First-principles data

amorphous In-Ga oxide (In:Ga = 3:1), Ga atom (neighbours O at 1.89, 1.90, 1.92, 2.10 and 2.19 Å; H at 1.88 Å; nearest metal Ga at 3.03 Å; 1.88 Å from the defect) at an O vacancy holding one H (charge -1; as H on metal; the missing O was bonded to 3 In and 1 Ga; nearest metals In at 1.9 Å, In at 2.0 Å, Ga at 2.1 Å, In at 2.7 Å and Ga at 3.7 Å); LAK ΔSCF on r2SCAN geometries (remark: not checked against measurements; a learned potential made the glass; it may ionize in a larger cell; metals trap two of the electrons, and in HSE06 such forms are almost never as stable as charge +1; without the cell's charged background, about 0.2 eV higher per unit of positive charge); Ga 2p core-level shift (CLS) from the mean Ga binding energy in the pristine film: -0.02 eV
N (one atom) on suspended Stone-Wales-defective graphene, where it lands; HSE06-D3(BJ) on r2SCAN+rVV10 geometries (remark: bonds of the sheet break open); total magnetization: 1 μ_B
OH-terminated 4H-SiC(0001), one OH per outermost Si atom, ordered monolayer of the silanetriol C10H7F17O3Si (O-H* + R-Si(OH)3 → O-Si(OH)2R* + H2O, R = 1H,1H,2H,2H-perfluorodecyl), 3.49 molecules per nm², 2 per cell; optB88-vdW on rev-vdW-DF2 geometries (remark: not checked against measurements; on the hexagonally stacked one of this polytype's two terraces; the silanes aren't cross-linked); energy of reaction per attached molecule starting from the unfunctionalised substrate and the gas (negative if downhill): -1.66 eV
atomic Cl on the (110) facet of IrAl terminated by both Al and Ir, precovered with 6.8 Al(CH₃) per square nanometre, 1.02 nm² cell; optB88-vdW//rev-vdW-DF2 (remark: the same calculation in rev-vdW-DF2 missed its lab check on clean surfaces; the layer rearranges into a higher form than its reference, and a lower one may exist; an adsorbed state may be short-lived); Ead (negative = bound): -1.81 eV; change in adsorption energy relative to the clean surface (positive = weaker binding): 1.44 eV
a-InGaZnO₄ at a low density of 5.53 g/cm³, O atom (bonded to 2 In and 2 Zn; 3.59 Å from the defect) at interstitial H (charge +1; as a hydroxyl; nearest metals In at 2.7 Å, In at 2.8 Å, In at 3.0 Å, Ga at 3.2 Å and Ga at 3.3 Å); LAK on r2SCAN geometries (remark: such values missed their lab check; a learned potential made the glass; includes a lasting rearrangement of the glass); ¹⁷O quadrupolar coupling constant C_Q: -1.66 MHz
In dangling bond (backed by two P and one O) with added OH near the interface of HfO2 on In-terminated InP(001), 1.0 Å into the InP from interface 2, the lower cation-terminated (001) face of InP against HfO2; HISS (remark: one site in one model; the carrier is trapped on other atoms nearby; the site was built around H, so may be tight; a lower structure may be missing; the passivant also bonds to other atoms; its depth differs with its charge; not checked against measurements); energy released on binding a free OH radical (positive if bound), charge 0 throughout: 3.77 eV
a 6-atom Fe cluster on α-cristobalite SiO2(101) with 2.4 OSiMe3 and 2.4 OH per nm², lowest form found, unreacted with the surface; GGA-PBEsol (remark: the same calculation in r2SCAN+rVV10 missed its lab check; may include a change of the surface itself; an atom lies within the surface; includes the cost of raising sunken adatoms to the surface; rests on an intact structure that is metastable against reacting with the surface); binding energy per atom relative to isolated adatoms (positive = bound): 2.54 eV; binding energy of one atom to the rest of the adsorbed cluster, relative to an isolated adatom (positive if bound): 3.03 eV
Rh(acac)(cod) adsorbed on Rh(111) precovered with 11.4 Al per nm², 1.57 nm² cell, acac: acetylacetonate, cod: 1,5-cyclooctadiene; optB88-vdW//rev-vdW-DF2 (remark: the same calculation in rev-vdW-DF2 missed its lab check on clean surfaces; a bond is so stretched that an adsorbate may be little more than its pieces; the layer has a lower arrangement that the search missed; the search may have missed a lower arrangement of the layer); Ead (negative = bound): -4.42 eV
amorphous indium gallium zinc oxide with an atomic ratio of In:Ga:Zn = 1:1:2, Ga atom (neighbours O at 1.82, 1.88 and 1.91 Å; nearest metal Zn at 2.89 Å; 4.85 Å from the defect) with the most spin in its sphere at an O vacancy (charge +1; the missing O was bonded to 2 Ga and 1 Zn; nearest metals Ga at 1.9 Å, Zn at 2.3 Å, Ga at 2.4 Å, Zn at 3.1 Å and Ga at 3.5 Å); LAK on r2SCAN geometries (remark: not checked against measurements; a learned potential made the glass; the isotropic part lacks core polarization; this form is never the stable one in HSE06); isotropic average Tr(A)/3 of the ⁶⁹Ga hyperfine tensor: 2021 MHz; principal value of A(⁶⁹Ga) with the smallest magnitude: 1954 MHz; intermediate-magnitude principal value of the ⁶⁹Ga hyperfine tensor: 1955 MHz; principal ⁶⁹Ga hyperfine coupling constant of largest magnitude: 2153 MHz
CuCl₂ bulk (space group C2/m), etch reaction CuCl2(s) + 2 PF3(g) → CuCl2(PF3)2(g); r2SCAN+rVV10; overall reaction energy per atom removed: 0.60 eV
freestanding (001)-oriented Hf₀.₅Zr₀.₅O₂ thin film 8 cation layers thick, cut from the ferroelectric orthorhombic Pca2_1 phase, polar axis c, Hf and Zr in alternate planes, with 1 × (F⁻ added on the positive face and O replaced by F on the negative face) per 26 Å² cell; r2SCAN+rVV10 (remark: not checked against measurements; rough, as the bare film leaves this phase); ΔE per added surface charge pair vs. the bare slab (HF consumed, H₂O released, ΔE < 0 is favorable): -1.710 eV
Rh2Si (space group Pnma), Co2Si-type structure, axes b < a < c, in tension along [100], other stresses relaxed; r²SCAN (remark: not checked against measurements); nominal tensile strain at the stress maximum: 18.8 %
Si diffusion along the Σ11 (113)[11̄0] symmetric tilt grain boundary in fcc Ir; RPBE (remark: the same calculation in r2SCAN missed its lab check); activation energy for migration of the Si–vacancy pair on Ir sites along [11̄0]: 1.38 eV; activation energy for migration of the Si–vacancy pair on Ir sites along [332̄]: 1.84 eV
gaseous PtMe2(PMe3)⁺, doublet, cation of: dimethyl(trimethylphosphine)platinum; ωB97X-D3(BJ); max. Hirshfeld spin population per Me ligand: 0.27; Hirshfeld spin population of coordinated trimethylphosphine: 0.21
diamond cubic Si (space group Fd-3m), Te on Si's site next to interstitial C, net spin 0 μB at charge +2 and 1 μB at charge +1; DD-r2SCAN (remark: other motions may carry the capture; the carrier changes its orbital on the way; such barriers missed their lab check, and real ones can be far lower); Marcus barrier for electron capture in charge state +2: 0.08 eV
GaN, substitutional Zn on the Ga site neighboring substitutional Fe on the Ga site (Zn_Ga–Fe_Ga), charge -1, spin 5/2, about Cs symmetry, nucleus: Ga with 4 N at 1.94 to 1.95 Å, 3.19 Å from the atom with the most spin, mean of 2 alike, the lower in isotropic coupling's size of 2 such; DD-PBE0 on HSE06 geometries (remark: the isotropic part lacks core polarization); Fermi contact term for ⁶⁹Ga: 6.66 MHz; ⁶⁹Ga anisotropic hyperfine parameter b (A∥ = a + 2b): 0.89 MHz
La substituting for Hf at the (110) twin boundary in monoclinic HfO2, substituting for Hf 3.6 Å from the boundary plane, charge -1, one solute atom per 1.15 nm²; r²SCAN (remark: not checked against measurements; no finite-size charge correction); segregation energy relative to a substitutional site in bulk HfO₂ (negative = favorable segregation): -0.35 eV
(0001) surface of ruthenium with every fcc hollow occupied by one hydrogen atom, C atom (in C16H41HfN4, which has no bond to the surface; bonded to 2 H, N and C; C-N 1.46 Å, C-C 1.53 Å; one of 5 alike) of reacted Hf(NEt2)4 (turned into C16H41HfN4 (with H from the slab, with no bond to the surface)), coverage 0.63 per nm²; RPBE ΔSCF on r2SCAN+rVV10 geometries (remark: its lab check passed, but had no case like this; other products may be lower; the hole is probably overscreened in this small cell; a charge-transfer final state, so the main line may lie higher); C 1s core-level binding energy relative to EF (calibrated against one experimental peak): 286.64 eV
Al(CH₃)₂ adsorbate on the Al termination of Al₃Ta(110) with an existing CH₃O adlayer (8.6 CH₃O nm⁻²), 1.4 nm² cell; rev-vdW-DF2 (remark: the surface itself rearranges; the layer rearranges into a higher form than its reference, and a lower one may exist; an adsorbed state may be short-lived; the layer has a lower arrangement that the search missed); d_max(Al-C) within the adsorbate: 2.00 Å; d_max(C-H) within the adsorbate: 1.11 Å
gaseous V(NCO)4, name: tetrakis(isocyanato)vanadium; binary-encounter-Bethe (BEB) theory on G0W0 levels//ωB97X-D3(BJ) (remark: not checked against measurements); total ionization cross section at an incident electron energy of 70 eV: 21.0 Å²; total ionization cross section at an incident electron energy of 100 eV: 21.5 Å²; total ionization cross section at an incident electron energy of 200 eV: 18.4 Å²; total ionization cross section at an incident electron energy of 500 eV: 11.5 Å²; total ionization cross section at an incident electron energy of 1000 eV: 7.16 Å²
gaseous Ir(MeCp)(CO), name: carbonyl(methylcyclopentadienyl)iridium; G0W0@ωB97X-D3(BJ)//ωB97X-D3(BJ) (remark: not checked against measurements; a ground state's spin is unsure); IE of occupied level 7, numbered from the top with degenerate levels merged: 9.5 eV; IE of occupied level 8, numbered from the top with degenerate levels merged: 10.0 eV; IE of occupied level 9, numbered from the top with degenerate levels merged: 10.5 eV; IE of occupied level 10, numbered from the top with degenerate levels merged: 10.9 eV; IE of occupied level 11, numbered from the top with degenerate levels merged: 13.0 eV; IE of occupied level 12, numbered from the top with degenerate levels merged: 13.3 eV
NiSi (space group Pnma, no. 62), interstitial O atom (Oᵢ), another low site, O next to 3 Si, host Ni displaced off the lattice sites, 1.17 Å from the nearest ideal Ni site; PBEsol on rescaled r2SCAN geometries (remark: not checked against measurements); energy above the r2SCAN ground-state configuration (O coordinated by 1 Si and 3 Ni, ZPE not included): -0.10 eV
a (110) superlattice of perovskite SrTiO3 and CaTiO3, 1 and 3 cation planes in turn, stress-free, space group Pcc2; r2SCAN+rVV10 (remark: not checked against measurements); ⟨Sr–X⟩ bond length: 2.666 Å; shortest Sr–ligand distance: 2.476 Å; effective coordination number (ECN) of strontium: 10.3; maximum atomic displacement of Sr relative to its ideal position: 0.16 Å; ⟨Ca–X⟩ bond length: 2.483 Å; shortest Ca–ligand distance: 2.297 Å
cubic Y₂O₃ (space group Ia3̄, no. 206), substitutional Hf on the Y site neighboring substitutional Al on the Y site (Hf_Y–Al_Y), in its lowest form at each charge; r²SCAN (remark: not checked against measurements); defect relaxation volume for q = 0: -14.0 Å³